Relaxed structures from a DFT study of Ag at the coincidence interface of Mo(110) with N-terminated WC-type TaN(0001)

They can include metastable forms and reference structures, such as a clean host or a free molecule. Learned potentials proposed many of the starting structures, and made any amorphous part.

A periodic cell (AgMo88N56Ta42), relaxed in r2SCAN with the first 43 atoms held:
187
Lattice="0 7.7175 0 -13.6428 0 0 0.6107 1.8029 22.695" pbc="T T T"
Ta -2.503 2.002 19.205
Ta -5.38 2.527 19.199
Ta -0.578 4.255 19.222
Ta -3.467 4.739 19.202
Ta -6.343 5.292 19.223
Ta -1.54 6.986 19.209
Ta -4.421 7.488 19.194
Ta -7.311 8.058 19.226
Ta 0.396 9.234 19.241
Ta -8.296 3.112 19.259
Ta -11.268 3.704 19.316
Ta -9.288 5.874 19.284
Ta -12.262 6.477 19.276
Ta -10.272 8.638 19.3
N -6.949 1.996 20.497
N -7.91 4.771 20.52
N -5.987 6.945 20.514
N -8.869 7.511 20.513
N -9.873 2.564 20.58
N -13.005 3.226 20.629
N -2.207 3.646 20.614
N -5.044 4.138 20.58
N -0.305 5.943 20.621
N -3.147 6.373 20.606
N -12.034 8.201 20.637
N -1.248 8.647 20.626
N -4.09 9.1 20.596
N -10.993 5.407 20.696
Mo -2.553 1.939 22.058
Mo -5.4 2.187 22.071
Mo -0.736 4.326 22.074
Mo -3.5 4.634 22.053
Mo -12.505 6.724 22.143
Mo -1.613 6.983 22.061
Mo -4.436 7.294 22.051
Mo 0.211 9.377 22.099
Mo -10.798 1.793 22.237
Mo -8.129 2.03 22.219
Mo -9.119 4.539 22.16
Mo -6.352 4.677 22.176
Mo -9.86 7.12 22.222
Mo -7.203 7.239 22.205
Mo -11.783 4.179 22.285
Mo -2.37 1.402 1.626
Mo -7.847 1.483 1.625
Mo -5.088 1.482 1.612
Mo -3.27 4.007 1.612
Mo -6.005 4.059 1.603
Mo -1.454 6.509 1.633
Mo -6.917 6.632 1.623
Mo -4.177 6.607 1.603
Mo -11.488 3.926 1.744
Mo -0.551 3.904 1.681
Mo -8.777 4.025 1.655
Mo -12.412 6.471 1.733
Mo -9.671 6.575 1.735
Mo -13.313 1.311 1.753
Mo -10.583 1.392 1.76
Mo -9.64 2.692 3.933
Mo -1.479 2.72 3.902
Mo -6.922 2.752 3.882
Mo -4.2 2.751 3.852
Mo -13.305 5.268 3.936
Mo -10.556 5.262 3.945
Mo -7.816 5.291 3.902
Mo -5.11 5.332 3.858
Mo -2.381 5.305 3.873
Mo -8.732 7.854 3.925
Mo -6.012 7.9 3.857
Mo -3.292 7.883 3.873
Mo -0.583 7.862 3.936
Mo -12.396 2.692 3.963
Mo -11.474 7.829 3.962
Mo -3.268 4.068 6.033
Mo -7.821 1.401 6.124
Mo -5.119 1.416 6.073
Mo -2.399 1.479 6.135
Mo -8.732 3.974 6.136
Mo -5.991 3.976 6.112
Mo -0.564 4.022 6.149
Mo -9.65 6.54 6.138
Mo -6.923 6.56 6.091
Mo -4.197 6.587 6.082
Mo -1.467 6.597 6.127
Mo -13.294 1.427 6.156
Mo -10.564 1.401 6.152
Mo -11.481 3.982 6.158
Mo -12.393 6.568 6.164
Mo -9.663 2.61 8.348
Ag -4.121 2.808 8.324
Mo -7.848 5.194 8.332
Mo -5.132 5.38 8.293
Mo -8.749 7.756 8.334
Mo -6.006 7.826 8.335
Mo -3.26 7.901 8.312
Mo -6.97 2.647 8.42
Mo -12.351 2.678 8.404
Mo -1.392 2.777 8.384
Mo -10.544 5.19 8.376
Mo -13.269 5.301 8.414
Mo -2.391 5.366 8.36
Mo -11.446 7.788 8.397
Mo -0.553 7.903 8.402
Mo -10.272 1.033 10.64
Mo -13.168 1.408 10.63
Mo -2.466 1.772 10.59
Mo -8.353 3.258 10.648
Mo -11.254 3.749 10.64
Mo -0.504 4.097 10.61
Mo -3.436 4.635 10.634
Mo -6.363 5.374 10.64
Mo -9.314 6.015 10.644
Mo -12.207 6.448 10.638
Mo -1.448 6.786 10.609
Mo -4.381 7.418 10.64
Mo -5.444 2.538 10.659
Mo -7.35 8.172 10.66
N -4.128 1.396 12.03
N -2.147 3.592 12.024
N -5.129 4.209 12.034
N -3.126 6.341 12.015
N -1.171 8.565 12.025
N -7.064 2.082 12.059
N -9.964 2.637 12.071
N -12.865 3.104 12.059
N -8.045 4.85 12.069
N -10.924 5.377 12.069
N -0.187 5.831 12.058
N -6.099 6.998 12.056
N -8.999 7.61 12.072
N -11.887 8.102 12.068
Ta -2.49 1.972 13.434
Ta -3.468 4.727 13.442
Ta -1.512 6.938 13.446
Ta -4.446 7.499 13.449
Ta -13.206 1.454 13.464
Ta -5.418 2.555 13.454
Ta -8.347 3.154 13.478
Ta -11.262 3.692 13.481
Ta -0.538 4.194 13.454
Ta -6.402 5.333 13.463
Ta -9.32 5.913 13.483
Ta -12.233 6.434 13.476
Ta -7.374 8.104 13.474
Ta -10.289 8.666 13.484
N -4.112 1.444 14.882
N -7.042 2.025 14.912
N -9.966 2.588 14.935
N -12.878 3.118 14.916
N -2.161 3.645 14.883
N -5.09 4.208 14.891
N -8.019 4.788 14.923
N -10.937 5.338 14.935
N -0.21 5.864 14.904
N -3.135 6.4 14.881
N -6.067 6.974 14.901
N -8.994 7.548 14.931
N -11.907 8.088 14.927
N -1.186 8.614 14.889
Ta -2.487 2 16.322
Ta -5.411 2.552 16.329
Ta -0.539 4.218 16.343
Ta -3.461 4.752 16.321
Ta -6.388 5.313 16.342
Ta -1.513 6.967 16.33
Ta -4.435 7.509 16.322
Ta 0.435 1.47 16.357
Ta -8.34 3.122 16.369
Ta -11.261 3.681 16.39
Ta -9.315 5.882 16.381
Ta -12.235 6.435 16.375
Ta -7.364 8.077 16.352
Ta -10.289 8.642 16.386
N -4.101 1.439 17.748
N -7.026 2.006 17.768
N -9.963 2.576 17.827
N -12.888 3.143 17.805
N -2.165 3.658 17.759
N -5.075 4.197 17.756
N -8.005 4.769 17.789
N -10.943 5.337 17.838
N -0.22 5.89 17.786
N -3.133 6.403 17.75
N -6.046 6.956 17.757
N -8.986 7.528 17.804
N -11.917 8.102 17.818
N -1.193 8.633 17.77

A periodic cell (AgMo88N56Ta42), relaxed in r2SCAN with the first 43 atoms held:
187
Lattice="0 7.7175 0 -13.6428 0 0 0.6107 1.8029 22.695" pbc="T T T"
Ta -2.503 2.002 19.205
Ta -5.38 2.527 19.199
Ta -0.578 4.255 19.222
Ta -3.467 4.739 19.202
Ta -6.343 5.292 19.223
Ta -1.54 6.986 19.209
Ta -4.421 7.488 19.194
Ta -7.311 8.058 19.226
Ta 0.396 9.234 19.241
Ta -8.296 3.112 19.259
Ta -11.268 3.704 19.316
Ta -9.288 5.874 19.284
Ta -12.262 6.477 19.276
Ta -10.272 8.638 19.3
N -6.949 1.996 20.497
N -7.91 4.771 20.52
N -5.987 6.945 20.514
N -8.869 7.511 20.513
N -9.873 2.564 20.58
N -13.005 3.226 20.629
N -2.207 3.646 20.614
N -5.044 4.138 20.58
N -0.305 5.943 20.621
N -3.147 6.373 20.606
N -12.034 8.201 20.637
N -1.248 8.647 20.626
N -4.09 9.1 20.596
N -10.993 5.407 20.696
Mo -2.553 1.939 22.058
Mo -5.4 2.187 22.071
Mo -0.736 4.326 22.074
Mo -3.5 4.634 22.053
Mo -12.505 6.724 22.143
Mo -1.613 6.983 22.061
Mo -4.436 7.294 22.051
Mo 0.211 9.377 22.099
Mo -10.798 1.793 22.237
Mo -8.129 2.03 22.219
Mo -9.119 4.539 22.16
Mo -6.352 4.677 22.176
Mo -9.86 7.12 22.222
Mo -7.203 7.239 22.205
Mo -11.783 4.179 22.285
Mo -2.367 1.387 1.631
Mo -7.847 1.472 1.623
Mo -5.086 1.472 1.607
Mo -6.005 4.048 1.604
Mo -3.263 3.997 1.607
Mo -1.449 6.494 1.635
Mo -6.908 6.622 1.627
Mo -4.178 6.598 1.603
Mo -11.486 3.918 1.743
Mo -0.547 3.898 1.674
Mo -8.772 4.016 1.655
Mo -12.404 6.455 1.729
Mo -9.669 6.568 1.735
Mo -13.312 1.299 1.756
Mo -10.579 1.381 1.759
Mo -9.638 2.669 3.935
Mo -6.91 2.716 3.886
Mo -4.201 2.729 3.852
Mo -1.474 2.707 3.892
Mo -10.551 5.237 3.945
Mo -13.308 5.254 3.943
Mo -7.819 5.272 3.895
Mo -5.099 5.298 3.856
Mo -2.384 5.28 3.881
Mo -8.725 7.827 3.925
Mo -0.561 7.825 3.918
Mo -6.01 7.882 3.868
Mo -3.286 7.859 3.862
Mo -12.391 2.67 3.961
Mo -11.47 7.809 3.965
Mo -2.355 1.459 6.037
Mo -7.812 1.369 6.128
Mo -5.079 1.376 6.107
Mo -8.73 3.936 6.133
Mo -6.015 3.956 6.072
Mo -3.282 3.982 6.094
Mo -0.554 3.988 6.145
Mo -9.641 6.509 6.14
Mo -6.906 6.516 6.107
Mo -4.206 6.528 6.075
Mo -1.48 6.582 6.147
Mo -13.29 1.406 6.16
Mo -10.56 1.371 6.154
Mo -11.472 3.956 6.161
Mo -12.376 6.53 6.157
Mo -6.925 2.58 8.346
Mo -4.207 2.775 8.277
Mo -7.838 5.14 8.328
Mo -5.084 5.232 8.312
Mo -2.34 5.291 8.338
Mo -8.75 7.708 8.334
Ag -3.199 7.913 8.321
Mo -9.632 2.564 8.358
Mo -12.344 2.658 8.413
Mo -1.471 2.737 8.38
Mo -10.533 5.157 8.382
Mo -13.269 5.259 8.41
Mo -6.049 7.745 8.416
Mo -11.428 7.754 8.395
Mo -0.47 7.858 8.401
Mo -10.293 1.039 10.64
Mo -13.183 1.408 10.619
Mo -2.478 1.9 10.638
Mo -5.388 2.606 10.638
Mo -8.353 3.276 10.646
Mo -11.247 3.745 10.64
Mo -0.49 4.088 10.616
Mo -3.423 4.64 10.634
Mo -9.317 6.026 10.64
Mo -12.213 6.432 10.636
Mo -1.502 6.79 10.593
Mo -6.379 5.412 10.651
Mo -4.472 7.494 10.657
Mo -7.387 8.226 10.65
N -4.155 1.452 12.031
N -2.153 3.606 12.025
N -5.127 4.243 12.046
N -0.208 5.843 12.032
N -3.156 6.366 12.021
N -1.18 8.584 12.033
N -7.084 2.104 12.065
N -9.965 2.65 12.07
N -12.867 3.112 12.063
N -8.04 4.87 12.069
N -10.928 5.381 12.068
N -6.098 7.045 12.051
N -9.007 7.621 12.07
N -11.901 8.103 12.063
Ta -2.499 1.987 13.446
Ta -3.476 4.753 13.447
Ta -1.522 6.953 13.44
Ta -4.45 7.522 13.449
Ta -13.214 1.463 13.462
Ta -5.434 2.583 13.457
Ta -8.355 3.171 13.479
Ta -11.269 3.701 13.482
Ta -0.544 4.206 13.455
Ta -6.408 5.355 13.465
Ta -9.325 5.927 13.482
Ta -12.24 6.441 13.471
Ta -7.381 8.125 13.471
Ta -10.298 8.674 13.482
N -4.119 1.46 14.887
N -7.049 2.039 14.912
N -9.972 2.596 14.935
N -12.884 3.126 14.916
N -2.165 3.658 14.886
N -5.096 4.226 14.894
N -8.025 4.802 14.924
N -10.943 5.347 14.933
N -0.216 5.875 14.9
N -3.142 6.416 14.882
N -6.071 6.99 14.903
N -8.999 7.559 14.93
N -11.913 8.095 14.924
N -1.191 8.623 14.89
Ta -2.491 2.009 16.325
Ta -5.416 2.562 16.33
Ta -0.542 4.226 16.343
Ta -3.465 4.762 16.323
Ta -6.392 5.324 16.343
Ta -1.516 6.975 16.329
Ta -4.439 7.519 16.323
Ta 0.432 1.476 16.356
Ta -8.344 3.13 16.369
Ta -11.265 3.688 16.389
Ta -9.319 5.89 16.381
Ta -12.238 6.441 16.373
Ta -7.368 8.086 16.352
Ta -10.293 8.649 16.385
N -4.104 1.445 17.749
N -7.028 2.011 17.769
N -9.965 2.579 17.827
N -12.89 3.147 17.805
N -2.167 3.663 17.761
N -5.077 4.202 17.756
N -8.008 4.774 17.79
N -10.945 5.341 17.838
N -0.222 5.893 17.786
N -3.134 6.408 17.75
N -6.048 6.961 17.758
N -8.988 7.532 17.804
N -11.919 8.105 17.817
N -1.194 8.637 17.77

A periodic cell (AgMo88N56Ta42), relaxed in r2SCAN with the first 43 atoms held:
187
Lattice="0 7.7175 0 -13.6428 0 0 0.6107 1.8029 22.695" pbc="T T T"
Ta -2.503 2.002 19.205
Ta -5.38 2.527 19.199
Ta -0.578 4.255 19.222
Ta -3.467 4.739 19.202
Ta -6.343 5.292 19.223
Ta -1.54 6.986 19.209
Ta -4.421 7.488 19.194
Ta -7.311 8.058 19.226
Ta 0.396 9.234 19.241
Ta -8.296 3.112 19.259
Ta -11.268 3.704 19.316
Ta -9.288 5.874 19.284
Ta -12.262 6.477 19.276
Ta -10.272 8.638 19.3
N -6.949 1.996 20.497
N -7.91 4.771 20.52
N -5.987 6.945 20.514
N -8.869 7.511 20.513
N -9.873 2.564 20.58
N -13.005 3.226 20.629
N -2.207 3.646 20.614
N -5.044 4.138 20.58
N -0.305 5.943 20.621
N -3.147 6.373 20.606
N -12.034 8.201 20.637
N -1.248 8.647 20.626
N -4.09 9.1 20.596
N -10.993 5.407 20.696
Mo -2.553 1.939 22.058
Mo -5.4 2.187 22.071
Mo -0.736 4.326 22.074
Mo -3.5 4.634 22.053
Mo -12.505 6.724 22.143
Mo -1.613 6.983 22.061
Mo -4.436 7.294 22.051
Mo 0.211 9.377 22.099
Mo -10.798 1.793 22.237
Mo -8.129 2.03 22.219
Mo -9.119 4.539 22.16
Mo -6.352 4.677 22.176
Mo -9.86 7.12 22.222
Mo -7.203 7.239 22.205
Mo -11.783 4.179 22.285
Mo -2.375 1.419 1.625
Mo -7.857 1.493 1.621
Mo -5.089 1.493 1.612
Mo -3.272 4.024 1.607
Mo -6.008 4.07 1.606
Mo -1.457 6.517 1.642
Mo -6.918 6.644 1.622
Mo -4.186 6.62 1.605
Mo -11.494 3.938 1.745
Mo -0.555 3.919 1.676
Mo -8.779 4.038 1.657
Mo -12.414 6.48 1.733
Mo -9.677 6.588 1.734
Mo -13.322 1.328 1.756
Mo -10.587 1.402 1.761
Mo -9.65 2.722 3.933
Mo -6.927 2.773 3.867
Mo -4.207 2.779 3.861
Mo -1.5 2.758 3.918
Mo -13.312 5.293 3.939
Mo -10.561 5.286 3.945
Mo -7.829 5.33 3.897
Mo -2.388 5.323 3.881
Mo -5.11 5.356 3.856
Mo -8.73 7.875 3.931
Mo -6.025 7.934 3.859
Mo -3.292 7.911 3.864
Mo -0.581 7.877 3.928
Mo -12.405 2.714 3.961
Mo -11.48 7.856 3.963
Mo -4.184 6.673 6.028
Mo -10.577 1.436 6.148
Mo -7.84 1.451 6.105
Mo -5.115 1.476 6.074
Mo -2.385 1.494 6.112
Mo -8.742 4.008 6.136
Mo -6.034 4.021 6.074
Mo -0.574 4.044 6.149
Mo -3.314 4.091 6.126
Mo -9.654 6.584 6.14
Mo -6.903 6.582 6.13
Mo -1.479 6.636 6.132
Mo -13.314 1.47 6.164
Mo -11.487 4.015 6.157
Mo -12.406 6.596 6.162
Mo -9.662 2.661 8.345
Mo -6.925 2.725 8.347
Mo -4.183 2.787 8.29
Ag -5.053 5.422 8.329
Mo -8.768 7.816 8.331
Mo -6.064 7.995 8.316
Mo -3.311 7.992 8.335
Mo -12.369 2.712 8.41
Mo -1.48 2.831 8.394
Mo -10.579 5.237 8.362
Mo -13.278 5.326 8.406
Mo -7.899 5.267 8.405
Mo -2.319 5.413 8.367
Mo -11.46 7.825 8.389
Mo -0.554 7.948 8.411
Mo -10.27 1.026 10.643
Mo -13.162 1.429 10.633
Mo -2.411 1.771 10.607
Mo -5.338 2.48 10.645
Mo -11.23 3.748 10.638
Mo -0.483 4.1 10.623
Mo -3.429 4.479 10.592
Mo -9.311 6.002 10.647
Mo -12.215 6.453 10.639
Mo -1.467 6.79 10.601
Mo -4.393 7.38 10.63
Mo -7.339 8.132 10.648
Mo -8.316 3.207 10.664
Mo -6.419 5.296 10.662
N -4.1 1.362 12.011
N -2.133 3.572 12.02
N -5.102 4.149 12.042
N -3.117 6.32 12.015
N -6.1 6.963 12.04
N -7.067 2.033 12.066
N -9.956 2.627 12.075
N -12.848 3.102 12.066
N -8.028 4.831 12.066
N -10.921 5.367 12.07
N -0.186 5.821 12.053
N -9.003 7.591 12.072
N -11.883 8.1 12.068
N -1.15 8.552 12.052
Ta -2.481 1.953 13.441
Ta -3.459 4.709 13.433
Ta -1.506 6.924 13.445
Ta -4.437 7.47 13.441
Ta -13.199 1.447 13.469
Ta -5.416 2.528 13.455
Ta -8.34 3.133 13.482
Ta -11.253 3.684 13.483
Ta -0.529 4.183 13.457
Ta -6.387 5.304 13.461
Ta -9.313 5.897 13.484
Ta -12.227 6.424 13.475
Ta -7.369 8.081 13.47
Ta -10.284 8.652 13.485
N -4.106 1.426 14.88
N -7.038 2.007 14.911
N -9.961 2.577 14.938
N -12.872 3.111 14.92
N -2.155 3.635 14.883
N -5.084 4.191 14.888
N -8.011 4.774 14.923
N -10.932 5.329 14.936
N -0.204 5.855 14.905
N -3.131 6.385 14.877
N -6.06 6.955 14.897
N -8.988 7.535 14.93
N -11.902 8.079 14.929
N -1.18 8.602 14.893
Ta -2.483 1.991 16.323
Ta -5.407 2.54 16.328
Ta -0.535 4.212 16.343
Ta -3.457 4.743 16.319
Ta -6.383 5.303 16.341
Ta -1.509 6.959 16.33
Ta -4.432 7.498 16.319
Ta 0.439 1.463 16.359
Ta -8.335 3.112 16.369
Ta -11.258 3.675 16.391
Ta -9.311 5.874 16.381
Ta -12.231 6.429 16.375
Ta -7.36 8.065 16.352
Ta -10.285 8.634 16.387
N -4.1 1.433 17.747
N -3.131 6.398 17.749
N -7.023 2 17.767
N -9.961 2.571 17.828
N -12.885 3.14 17.806
N -2.164 3.654 17.76
N -5.072 4.191 17.755
N -8.003 4.764 17.789
N -10.941 5.333 17.838
N -0.218 5.886 17.786
N -6.044 6.95 17.756
N -8.984 7.523 17.803
N -11.915 8.099 17.818
N -1.191 8.629 17.77

A periodic cell (AgMo88N56Ta42), relaxed in r2SCAN with the first 43 atoms held:
187
Lattice="0 7.7175 0 -13.6428 0 0 0.6107 1.8029 22.695" pbc="T T T"
Ta -2.503 2.002 19.205
Ta -5.38 2.527 19.199
Ta -0.578 4.255 19.222
Ta -3.467 4.739 19.202
Ta -6.343 5.292 19.223
Ta -1.54 6.986 19.209
Ta -4.421 7.488 19.194
Ta -7.311 8.058 19.226
Ta 0.396 9.234 19.241
Ta -8.296 3.112 19.259
Ta -11.268 3.704 19.316
Ta -9.288 5.874 19.284
Ta -12.262 6.477 19.276
Ta -10.272 8.638 19.3
N -6.949 1.996 20.497
N -7.91 4.771 20.52
N -5.987 6.945 20.514
N -8.869 7.511 20.513
N -9.873 2.564 20.58
N -13.005 3.226 20.629
N -2.207 3.646 20.614
N -5.044 4.138 20.58
N -0.305 5.943 20.621
N -3.147 6.373 20.606
N -12.034 8.201 20.637
N -1.248 8.647 20.626
N -4.09 9.1 20.596
N -10.993 5.407 20.696
Mo -2.553 1.939 22.058
Mo -5.4 2.187 22.071
Mo -0.736 4.326 22.074
Mo -3.5 4.634 22.053
Mo -12.505 6.724 22.143
Mo -1.613 6.983 22.061
Mo -4.436 7.294 22.051
Mo 0.211 9.377 22.099
Mo -10.798 1.793 22.237
Mo -8.129 2.03 22.219
Mo -9.119 4.539 22.16
Mo -6.352 4.677 22.176
Mo -9.86 7.12 22.222
Mo -7.203 7.239 22.205
Mo -11.783 4.179 22.285
Mo -2.364 1.385 1.625
Mo -7.844 1.47 1.623
Mo -5.087 1.469 1.608
Mo -5.999 4.044 1.608
Mo -3.265 3.995 1.608
Mo -1.451 6.489 1.642
Mo -6.911 6.62 1.624
Mo -4.178 6.596 1.597
Mo -11.483 3.912 1.74
Mo -0.547 3.892 1.673
Mo -8.773 4.014 1.655
Mo -12.406 6.454 1.733
Mo -9.669 6.566 1.735
Mo -13.309 1.3 1.751
Mo -10.58 1.38 1.758
Mo -4.196 2.711 3.848
Mo -9.637 2.66 3.933
Mo -6.916 2.713 3.877
Mo -1.479 2.693 3.902
Mo -13.294 5.236 3.928
Mo -10.551 5.231 3.946
Mo -7.818 5.265 3.894
Mo -5.101 5.301 3.863
Mo -2.382 5.273 3.87
Mo -8.727 7.819 3.925
Mo -0.562 7.829 3.909
Mo -6.002 7.863 3.875
Mo -3.293 7.854 3.864
Mo -12.398 2.67 3.966
Mo -11.47 7.802 3.965
Mo -7.813 1.358 6.125
Mo -5.108 1.383 6.073
Mo -2.374 1.4 6.101
Mo -8.729 3.927 6.133
Mo -6.006 3.945 6.077
Mo -3.291 3.951 6.068
Mo -9.644 6.501 6.141
Mo -6.903 6.508 6.108
Mo -4.173 6.522 6.118
Mo -1.449 6.593 6.055
Mo -13.287 1.395 6.159
Mo -10.558 1.364 6.153
Mo -11.464 3.94 6.155
Mo -0.572 3.993 6.162
Mo -12.38 6.526 6.164
Mo -6.928 2.563 8.345
Mo -4.154 2.727 8.273
Mo -7.847 5.125 8.325
Ag -2.306 5.328 8.317
Mo -8.735 7.691 8.336
Mo -3.301 7.949 8.307
Mo -12.348 2.63 8.413
Mo -9.635 2.557 8.356
Mo -1.419 2.702 8.37
Mo -10.521 5.141 8.38
Mo -13.202 5.237 8.418
Mo -5.146 5.19 8.381
Mo -6.017 7.735 8.36
Mo -11.432 7.751 8.402
Mo -0.561 7.837 8.396
Mo -10.28 1.035 10.639
Mo -13.172 1.401 10.627
Mo -2.453 1.825 10.616
Mo -5.379 2.605 10.632
Mo -8.354 3.271 10.642
Mo -11.25 3.737 10.639
Mo -0.537 4.09 10.603
Mo -6.401 5.448 10.65
Mo -9.327 6.031 10.64
Mo -12.217 6.437 10.627
Mo -1.507 6.887 10.649
Mo -3.485 4.714 10.657
Mo -4.405 7.478 10.652
Mo -7.374 8.225 10.651
N -4.137 1.454 12.023
N -12.881 3.117 12.042
N -2.179 3.614 12.02
N -5.12 4.257 12.037
N -0.205 5.852 12.048
N -3.161 6.39 12.041
N -1.172 8.581 12.044
N -7.075 2.107 12.063
N -9.964 2.649 12.067
N -8.045 4.868 12.069
N -10.933 5.38 12.065
N -6.114 7.049 12.063
N -9.003 7.626 12.07
N -11.898 8.108 12.066
Ta -2.5 1.995 13.445
Ta -3.476 4.755 13.449
Ta -13.212 1.468 13.465
Ta -5.433 2.587 13.453
Ta -8.354 3.174 13.477
Ta -11.27 3.702 13.477
Ta -0.548 4.211 13.451
Ta -6.408 5.359 13.465
Ta -9.328 5.927 13.481
Ta -12.242 6.443 13.471
Ta -1.52 6.956 13.457
Ta -4.456 7.532 13.456
Ta -7.384 8.13 13.472
Ta -10.299 8.677 13.482
N -4.12 1.466 14.886
N -7.05 2.043 14.912
N -9.973 2.599 14.934
N -12.886 3.13 14.913
N -2.167 3.663 14.885
N -5.096 4.227 14.895
N -8.026 4.804 14.923
N -10.943 5.347 14.932
N -0.216 5.877 14.903
N -3.143 6.419 14.889
N -6.074 6.995 14.903
N -9.001 7.561 14.93
N -11.913 8.098 14.925
N -1.19 8.627 14.895
Ta -2.491 2.011 16.326
Ta -5.417 2.565 16.329
Ta -0.542 4.228 16.342
Ta -3.466 4.764 16.325
Ta -6.393 5.326 16.343
Ta -1.517 6.977 16.334
Ta -4.441 7.521 16.325
Ta 0.431 1.478 16.357
Ta -8.345 3.132 16.368
Ta -11.266 3.689 16.388
Ta -9.32 5.891 16.38
Ta -12.238 6.443 16.374
Ta -7.369 8.088 16.353
Ta -10.294 8.651 16.385
N -4.104 1.446 17.749
N -7.028 2.012 17.768
N -9.966 2.58 17.827
N -12.89 3.148 17.805
N -2.167 3.664 17.761
N -5.077 4.203 17.756
N -8.008 4.775 17.79
N -10.946 5.341 17.837
N -0.221 5.894 17.786
N -3.135 6.41 17.752
N -6.049 6.962 17.758
N -8.989 7.533 17.803
N -11.919 8.106 17.817
N -1.194 8.638 17.771
